InIr₂Mg₂RhY₃ (Amm2); r2SCAN; In 5s electron count per atom (filled states): 1.2; occupied In 5s band centre relative to EF: -6.28 eV; In 5p electron count per atom (filled states): 2.3; occupied In 5p band centre relative to EF: -3.02 eV